Simulation summary

rock-salt ZrN [Fm-3m], (001) surface, 15.9 Å film | PBEsol (remark: doubtful) | WF 2.3 eV; vs experimental value: ZrN (Fm-3m): work function = 3.9 eV
niobium(IV) oxide [P6_3/mmc, no. 194], atomically thin sheet, 4 layers | PBE+D3(BJ) | nearest-neighbor distance averaged over all atoms 2.076 Å | distance between the outermost atomic planes 16.70 Å | mean interlayer spacing ⟨d⟩ 4.780 Å